Computed values

crystal & system & theory & remark & segregation energy from a substitutional site in bulk CuAl2 (negative if bound) (most stable site) [eV] \\
\hline
Cu-site Zn at the symmetric tilt grain boundary with (101) boundary plane and [010] tilt axis in θ-CuAl2 & solute concentration at the boundary of 1 atom/0.92 nm² & RPBE & not checked against measurements; a lower structure of the clean boundary exists & -0.02 \\